Calculated properties

Calculations on Rb2NiPd2O6 (space group #12) with HSE06 yield a calculated band gap of 2.75 eV. Calculations on Y2ZnS (space group #63) with r2SCAN yield a resistivity times mean free path along worst axis of 30.4 ×10⁻¹⁶ Ω m². Calculations on Ni25Si9 (space group #147) with r2SCAN yield a calculated band gap of 0.00 eV. Calculations on HgReO4 (space group P21/c) with r2SCAN+rVV10 shifted to the HSE06 gap yield a refractive index at long wavelengths of 2.16, an electronic permittivity of 4.66, a refractive index at 589 nm of 2.25, a birefringence at long wavelengths of 0.112, a birefringence at 589 nm of 0.144 and a Abbe number of 16. With r2SCAN+rVV10, we obtain for NaHBrCl (space group #8) a volume of 22.9 Å³ per atom. Calculations on anti-Ruddlesden-Popper Sr4P2O with r2SCAN+rVV10 yield a shear modulus of 38.0 GPa, a Young's modulus of 93.0 GPa, a Poisson ratio of 0.22, a density of 3.90 g/cm³, a hydrostatic bulk modulus of 56.2 GPa and a universal anisotropy index of 0.20. Calculations on Nd4Sb3 (space group #220) with r2SCAN+rVV10 yield a bulk modulus of 67 GPa. With r2SCAN, we obtain for Ti3NbPt12 (space group #123) a volume of 15.2 Å³ per atom.